Calculations on the exchange reaction CrO<sub>2</sub>Cl<sub>2</sub>(g) + SiH<sub>3</sub>N(CH<sub>3</sub>)<sub>2</sub>(g) → CrO<sub>2</sub>(N(CH<sub>3</sub>)<sub>2</sub>)Cl(g) + SiH<sub>3</sub>Cl(g) with r2SCAN-D4//ωB97X-D3(BJ) (remark: not checked against measurements) yield a Δ‡H at 298 K (singlet PES, referenced to separated reactants) of 24.0 kJ/mol. Calculations on the formation of Si(CH<sub>2</sub>)(CH<sub>3</sub>)<sub>3</sub> and CHF<sub>3</sub> from Si(CH<sub>3</sub>)<sub>4</sub> and CF<sub>3</sub> via gas-phase abstraction with r2SCAN-D4//ωB97X-D3(BJ) (remark: the same calculation in ωB97M-V missed its lab check on activation energies) yield a H(TS) − H(separated reactants) at 298 K on the doublet (S = 1/2) surface of 19.3 kJ/mol. Calculations on the gas-phase ligand exchange SiHI2CH3 + Al(CH3)3 → SiI2(CH3)2 + AlH(CH3)2 with ωB97M-V//ωB97X-D3(BJ) (remark: not checked against measurements) yield a Δ‡H at 298 K (singlet PES, referenced to separated reactants) of 80.0 kJ/mol. With PW6B95-D3(BJ)//ωB97X-D3(BJ), we obtain for the reaction of TaCl<sub>5</sub> with PH<sub>3</sub> to form Ta(PH<sub>2</sub>)Cl<sub>4</sub> and HCl in the gas phase (remark: the same calculation in ωB97M-V missed its lab check on activation energies) a Δ‡H at 298 K (singlet PES, referenced to separated reactants) of 86.8 kJ/mol. Calculations on WOF<sub>4</sub> + H<sub>2</sub>S → W(OH)(SH)F<sub>4</sub> (addition, gas phase) with CCSD(T)//ωB97X-D3(BJ) (remark: not checked against measurements; its basis overbinds saddles with such heavy atoms, so the barrier is probably too low) yield a Δ‡H at 298 K (singlet PES, referenced to separated reactants) of 117.0 kJ/mol. Calculations on the vapour-phase ligand metathesis Pt(CH<sub>3</sub>)<sub>2</sub>(1,5-C8H12) + TiCl<sub>4</sub> → Pt(CH<sub>3</sub>)Cl(1,5-C8H12) + Ti(CH<sub>3</sub>)Cl<sub>3</sub> (cod: 1,5-cyclooctadiene) with PW6B95-D3(BJ)//ωB97X-D3(BJ) (remark: not checked against measurements) yield a Δ‡H at 298 K (singlet PES, referenced to separated reactants) of 47.4 kJ/mol. Calculations on the gas-phase protolysis WOCl4 + CH3CH(CH3)OH → WO(CH3CH(CH3)O)Cl3 + HCl with PW6B95-D3(BJ)//ωB97X-D3(BJ) (remark: the same calculation in ωB97M-V missed its lab check on activation energies) yield a Δ‡H at 298 K (singlet PES, referenced to separated reactants) of -8.7 kJ/mol. With PBE0-D3(BJ)//ωB97X-D3(BJ), we obtain for the homogeneous gas reaction in which RuF₅ and GeH₄ swap ligands to yield RuHF₄ and GeH₃F (remark: not checked against measurements) an enthalpy change from separated reactants to the quartet-path TS at 298 K of -38.9 kJ/mol. With PW6B95-D3(BJ)//ωB97X-D3(BJ), we obtain for the gas-phase addition OsO4 + N2H4 → OsO3(NH2NH)(OH) (remark: not checked against measurements; part of the path wasn't followed, so the barrier may be higher) a Δ‡H at 298 K (singlet PES, referenced to separated reactants) of 96.4 kJ/mol. Calculations on the gas-phase insertion MoHCp(CO)3 + SiCl2 → Mo(SiHCl2)Cp(CO)3 with PW6B95-D3(BJ)//ωB97X-D3(BJ) (remark: the same calculation in ωB97M-V missed its lab check on activation energies) yield a Δ‡H at 298 K (singlet PES, referenced to separated reactants) of 23.9 kJ/mol. With PW6B95-D3(BJ)//ωB97X-D3(BJ), we obtain for the gas-phase abstraction TaH3Cp2 + NH2 → TaH2Cp2 + NH3 (remark: the same calculation in ωB97M-V missed its lab check on activation energies; strong spin-orbit coupling is left out) a H(TS) − H(separated reactants) at 298 K on the doublet (S = 1/2) surface of -14.8 kJ/mol. Calculations on the reaction of TiBr<sub>4</sub> with CH<sub>3</sub>CH<sub>2</sub>OH to form Ti(CH<sub>3</sub>CH<sub>2</sub>O)Br<sub>3</sub> and HBr in the gas phase with ωB97M-V//ωB97X-D3(BJ) (remark: this method missed its lab check on activation energies) yield a Δ‡H at 298 K (singlet PES, referenced to separated reactants) of 14.6 kJ/mol.